According to SG4, the ZrCoSi(001) surface (Pnma, #62) (17.6 Å film) has a density of states within about 0.2 eV of the Fermi level of 0.818 states/eV per atom. At the LDA level, the ordered MgIn0.8Al0.2(110) surface (P4/mmm, #123) (9.0 Å film) shows a density of states within about 0.2 eV of the Fermi level of 0.432 states/eV per atom. When CoPt3 (Cu3Au type, Pm-3m) is measured, the ordered moment is 1.64 μB (for Co, atomically ordered). At the LDA level, CoPt3 (P4/mmm, #123) shows a density of states within about 0.2 eV of the Fermi level of 1.198 states/eV per atom, a mean Fermi velocity of 3.656 10⁵ m/s, a spin polarisation near the Fermi level of -17.10 % and a largest spin moment on one atom of 1.913 μB. At the HSE06 level, a (110) slab of Y3Pt2Ni (about 12 Å thick ({110} on the underlying cubic axes), with Co for the outermost Pt) shows a density of states within about 0.2 eV of the Fermi level of 0.627 states/eV per atom.